Crystal  Symmetry  Case  Method  Calculated lowest direct band-gap energy E_dir [eV]  experiment
Sc2In3AlN6  Pmm2, no. 25  at 4 GPa  PBEsol  1.271  -
ordered Hf0.5Zr0.5O2  P-4m2, no. 115  -  PBEsol  4.300  -
pyrite-type ruthenium disulphide  Pa-3, no. 205  -  HSE03  1.727  smallest direct gap = 1.85 eV
ordered Sn1.5Ge0.5SiN4  Pm, no. 6  +2% biaxial strain in the (100) plane  HSE06@PBE  2.171  -